Computed values

ωB97M-V//r2SCAN+rVV10 run on methylated a-SiO2 representing SiOCH, with surface densities of 2.8 nm⁻² for Si-CH3 and 1.4 nm⁻² for OH, reaction [C2H3O2]* + HfCl4 → Cl* + [C2H3O2]HfCl3 at a full inhibitor layer of acetic acid (bound by AcOH + OH* → C2H3O2* + H2O; 0.7 per nm²), cell footprint 1.45 nm² (remark: not checked against measurements; one patch of a glass that a learned potential made; the slab may have a lower form) finished: energy of the transition state with respect to the separated reactants = 0.17 eV, activation barrier relative to the adsorbed state = 1.23 eV, adsorbed-product state energy with respect to the isolated reactants = -0.57 eV, reaction energy to the fully separated products, referenced to the separated reactants = 0.05 eV